DFT results

compound, symmetry, case, functional, result
WTi, No. 11, +0.5% equibiaxial strain in (001), LDA (VWN), density of states within about 0.2 eV of the Fermi level 1.197 states/eV per atom; mean Fermi velocity 3.336 10⁵ m/s
Cd₃SnSe₂Te₂, No. 12, in the unit cell of SnGe₃Se₂Te₂, DFT-PBE, density of states within about 0.2 eV of the Fermi level 0.127 states/eV per atom
NbZr₂HfN₄, No. 160, "ε_[0001] = +1.5%, uniaxial", DFT-r2SCAN, "density of states within about 0.2 eV of the Fermi level 0.354 states/eV per atom; energy relative to the unstrained cell 2.451 meV/atom; uniaxial stress, positive in tension 4.543 GPa"
Bi₂MnCd, No. 129, -, PW91, density of states within about 0.2 eV of the Fermi level 0.664 states/eV per atom; largest spin moment on one atom 3.916 μB